free-standing fluorite-type CeO₂ (Fm-3m) nanosheet with (111) faces and 5 cation layers, with 3 adsorbed HCl per face in a 51 Å² surface unit cell by r²SCAN+rVV10 (remark: not checked against measurements) => surface stress along the 7.67 Å cell edge (tensile positive) -1.77 N/m, transverse surface stress (90° to the 7.67 Å cell axis, tensile > 0) -3.11 N/m, magnitude of the surface shear stress along the 7.67 Å cell edge 0.24 N/m